Calculated properties

K₂NaLaF₆ [P4/mbm] by DFT (r2SCAN) → energy relative to the ordered I4/m structure 35.48 meV/atom
K2LiScBr6 [P4/mcc] by DFT (LDA) → energy relative to the ordered I4/m structure 30.71 meV/atom
ordered CaHf₀.₅Ti₀.₅O₃ [P4/mbm] by DFT (r2SCAN) → energy relative to the ordered I4/m structure 3.949 meV/atom
Sr₂TiPtO₆ [P4/mbm] by DFT (r2SCAN) → energy relative to the ordered I4/m structure 14.94 meV/atom
Sr₂CrTaO₆ [P4/mbm] by PBEsol+U (remark: not the ground state; doubtful: it includes the strain energy of another functional's geometry) → energy relative to the ordered I4/m structure 36.29 meV/atom